Simulation summary

B at the Σ5 (001) twist grain boundary in bcc Mo, most stable site, one solute atom per 0.99 nm² / DFT (r2SCAN) / shortest B-Mo distance from the solute: 2.19 Å / B solute charge from Bader analysis: -1.08 e / Voronoi volume of the B solute: 10.6 Å^3
B segregated to the coincidence interface between Mo(110) and Si-terminated 3C-SiC(111), most stable site, solute coverage 1 atom per 0.84 nm², 6:5 coincidence cell, 19.5° rotation, SiC strained 2.3% and 0.2% / DFT (r2SCAN) (remark: an idealized interface, with no sites tried inside the SiC) / shortest B-Mo distance from the solute: 2.14 Å / shortest B-Si distance from the solute: 2.34 Å / B solute charge from Bader analysis: -0.96 e / Voronoi volume of the B solute: 11.1 Å^3